zirconium iron silicide (ZrFe₂Si₂) (I4/mmm) (non-spin-polarized) was studied in r²SCAN, where its volume equals 14 Å³/atom.
Y₂TeSe (R3m) was studied in r²SCAN, where its volume equals 27 Å³/atom.